First-principles data

Experiment gives CoS (P63/mmc) a work function of 4.21 eV (powder, UPS). We ran rev-vdW-DF2 on NiAs-type CoS (10-10) (film thickness 5.7 Å) and found that its workfunction is 5.3 eV.
We ran hybrid DFT (HSE06) on a (001)-oriented surface of gadolinium cobalt aluminum germanide (Gd2CoAl4Ge2) in I4/mmm (film thickness 9.7 Å) and found that its workfunction is 2.6 eV.
When a film, in (100) orientation, of Rh4NiZn intermetallic (ca. 13 Å thick, in the ordered crystal's own setting, outermost Ni sites occupied by Pt) is calculated with DFT (r2SCAN), the workfunction is 5.1 eV.
When a (11-20)-oriented surface of lanthanum zinc arsenide (LaZn2As2) in P-3m1 (film thickness 8.5 Å) is calculated with vdW-DF2, the workfunction is 3.8 eV.
We ran WC on a (10-10) film of Ba7Sr4Ca (about 12 Å thick (on the ordered crystal's own axes)) and found that its workfunction is 0.9 eV.
We ran DFT (LDA) on a (100)-oriented surface of Ti2PtAl3 intermetallic in Cmmm (film thickness 9.5 Å) and found that its workfunction is 4.2 eV.
We ran DFT (r2SCAN) on a (010)-oriented surface of lanthanum yttrium antimonide (LaY5Sb6) in C2/m (film thickness 6.5 Å) and found that its workfunction is 4.0 eV.
When a (100)-oriented surface of titanium cobalt germanide (TiCo4Ge6) in I-42m (film thickness 9.1 Å) is calculated with DFT-PBEsol, the workfunction is 4.6 eV.